First-principles data

o-HfO₂ (space group Pca2₁, no. 29), point defect Oᵢ, charge -1, spin 1/2, about C1 symmetry, nucleus: Hf with 8 O at 2.06 to 2.49 Å, 2.1 Å from the atom with the most spin; r2SCAN on HSE06 geometries (remark: this charge is never the stable one; the electron may be partly the host's own; the isotropic part lacks core polarization); isotropic component of the ¹⁷⁷Hf hyperfine tensor: -24.0 MHz; axial part (A∥ − A_iso)/2 of the ¹⁷⁷Hf hyperfine tensor: 0.91 MHz